Simulation summary

Task: estimate the AM05 result for LaY<sub>5</sub>As<sub>3</sub>P<sub>3</sub> (Cm, #8) (remark: doubtful: it includes the strain energy of another functional's geometry).
Answer: energy of mixing from LaY5As6 and LaY5P6 in the C2/m structure 4.643 meV/atom

Task: estimate the WC result for LaY<sub>5</sub>As<sub>5</sub>P (Cm, #8) (remark: doubtful: it includes the strain energy of another functional's geometry).
Answer: energy of mixing from LaY5As6 and LaY5P6 in the C2/m structure 1.568 meV/atom